Computed values

KPuSe4 (space group P4/nbm, tetragonal) by r2SCAN+rVV10 -> first-neighbor distance r(Se–Se) 2.40 Å, Pu–Se nearest-neighbor distance 3.02 Å, K–Se nearest-neighbor distance 3.40 Å
C5H5NS (space group P21/c, monoclinic) by r2SCAN+rVV10 -> H–N nearest-neighbor distance 1.05 Å, C–H nearest-neighbor distance 1.08 Å, first-neighbor distance r(C–C) 1.37 Å, C–S nearest-neighbor distance 1.71 Å
Rb2NaBP2 (space group C2/m, monoclinic) by r2SCAN+rVV10 -> B–P nearest-neighbor distance 1.77 Å, Na–P nearest-neighbor distance 2.90 Å, Rb–B nearest-neighbor distance 3.22 Å
SrZnGa2Si (space group Imm2, orthorhombic) by r2SCAN meta-GGA -> Ga–Si nearest-neighbor distance 2.46 Å, Zn–Si nearest-neighbor distance 2.57 Å, first-neighbor distance r(Ga–Ga) 2.58 Å, Sr–Si nearest-neighbor distance 3.34 Å